First-principles data

Formula, Symmetry, System, Theory, Remark, Result
"OH/H2O-terminated GaN(0001) (3:1, one adsorbate on each top Ga atom)", -, "surface O atom (bonded to H and Ga, and to Hf of the adsorbate; donating an H bond to O; level with the adsorbate-free surface's top heavy atom; one of 3 alike) beside the adsorbed product of the step O-H* + HfCl4 → O-HfCl3* + HCl, areal coverage of 0.95 per square nanometer", PBEsol ΔSCF on r²SCAN+rVV10 geometries, "its lab check passed, but had no case like this; the slab has an unscreened polarization field; the surface is metastable, as it has a lower form; the slab's own field lowers the top's lines by roughly 0.2 eV against the substrate's; the product may have lower forms", "EB(O 1s) (adsorbate-free surface E_vac = 0, calibrated to one experimental line) 536.73 eV"
B3 aluminum phosphide, -, "F_P, charge q = 0, off-site relaxation of F, quasi-interstitial beside the vacant site", r²SCAN, -, F displacement from the ideal lattice site 1.25 Å
Nb on the Ti site at the 180° ferroelectric domain wall on the (100) plane in tetragonal BaTiO3, -, "pseudomorphic to SrTiO3, q = +1, defect coordinates (0.5, 0.5, 0.5) referred to the non-polar parent structure, defect coverage of one per 65 Å² of wall", PBEsol on r²SCAN+rVV10 geometries, "not checked against measurements; uncorrected for its images' field, which can attract the wall", Eb to the domain wall (positive if attractive) 0.003 eV; absolute value of the defect energy difference between the two domains 0.000 eV
dissociative ionization of gaseous Si(OH)4 to Si(OH)3⁺ + OH + 2e⁻ by electron impact, -, -, CCSD(T)//ωB97X-D3(BJ), not checked against measurements, "Eth (thermochemical, 0 K) 12.63 eV"
the gas-phase dissociative ionization e⁻ + SnCl → Sn⁺ + Cl + 2 e⁻, -, -, B2GP-PLYP-D3(BJ)//ωB97X-D3(BJ), not checked against measurements, "Eth (thermochemical, 0 K) 10.92 eV"
amorphous SiO2 with 4.1 OH per nm², -, "reaction O-H* + HfCp(NMe2)3 → O-Hf(C5H5)(NMe2)2* + HNMe2 (HfCp(NMe2)3 = (cyclopentadienyl)tris(dimethylamido)hafnium) at a full inhibitor layer of methanesulfonic acid (bound by MeSO3H + OH* → CH3SO3* + H2O; 3.4 per nm²), less one molecule per cell,, 1.45 nm² cell", HSE06-D3(BJ)//r²SCAN+rVV10, not checked against measurements; a spectator ligand has slipped on or left its metal; one patch of a glass that a learned potential made; the slab has a lower form, "ΔE, separated reactants → adsorbed products -0.33 eV"
gas-phase formation of GaH(CH3)2 and BH2CH3 from Ga(CH3)3 and BH3 via ligand exchange, -, -, PW6B95-D3(BJ)//ωB97X-D3(BJ), not checked against measurements, enthalpy of reaction at 298 K -25.6 kJ mol⁻¹
amorphous In-Zn oxide (In:Zn = 1:5), -, "O atom (bonded to 4 Zn; 2.94 Å from the defect) at an O vacancy holding one H (charge -1; as H on metal; the missing O was bonded to 1 In and 3 Zn; nearest metals Zn at 1.8 Å, Zn at 2.2 Å, In at 2.3 Å, Zn at 2.5 Å and Zn at 3.1 Å)", r²SCAN, "not checked against measurements; a learned potential made the glass; it may ionize in a larger cell; metals trap two of the electrons, and in HSE06 such forms are almost never as stable as charge +1; without the cell's charged background, about 0.2 eV higher per unit of positive charge; with the core hole its sign may differ", "O 1s binding energy shift without final-state effects, relative to the O average in the defect-free film -0.28 eV; initial-state ΔBE(O 1s) vs. the same atom without the defect 0.12 eV"
the gas-phase ion-pair formation e⁻ + SiCl(OSiH3) → SiCl⁺ + SiH3O⁻ + e⁻, -, -, B2GP-PLYP-D3(BJ)//ωB97X-D3(BJ), not checked against measurements, "Eth (thermochemical, 0 K) 9.60 eV"
rutile titanium dioxide, P42/mnm, "Fe_Ti, charge +2, spin 2, about Cs symmetry, nucleus: O with 1 Fe at 1.76 Å and 2 Ti at 2.08 to 2.18 Å, 1.76 Å from the atom with the most spin, mean of 2 alike", HSE06, -, ¹⁷O A_iso -8.12 MHz; A_dip(¹⁷O) (A∥ = A_iso + 2A_dip) -11.0 MHz; ¹⁷O quadrupole coupling constant -5.04 MHz; electric field gradient asymmetry parameter 0.36; Voronoi spin population of the atom 0.251 electrons; net s-electron spin within the atom's projector augmented-wave sphere 0.005 electrons
amorphous In-Zn mixed oxide with a molar In-to-Zn ratio of 1:3, -, "O atom (neighbours Zn at 1.93 Å (which has 4 O), Zn at 2.03 Å (4 O), Zn at 2.11 Å (4 O), In at 2.15 Å (5 O); 2.37 Å from the defect) at an O vacancy holding one H (charge -1; as H on metal; the missing O was bonded to 1 In and 3 Zn; nearest metals Zn at 1.5 Å, Zn at 2.0 Å, Zn at 2.1 Å, In at 2.1 Å and In at 3.5 Å)", HSE06 on r²SCAN geometries, "such values missed their lab check; a learned potential made the glass; it may ionize in a larger cell; metals trap two of the electrons, and in HSE06 such forms are almost never as stable as charge +1; the sign means little, as η is near 1", ¹⁷O NMR quadrupolar coupling parameter C_Q -2.82 MHz; quadrupolar asymmetry parameter ηQ 0.98
gaseous Si(CF3)F, -, name: fluoro(trifluoromethyl)silicon, PBE0-D3(BJ)//ωB97X-D3(BJ), not checked against measurements, first vertical ionization energy 10.11 eV; adiabatic ionization energy (AIE) 9.52 eV; electron affinity at the fixed neutral geometry 1.33 eV; vertical electron detachment energy of the anion 1.69 eV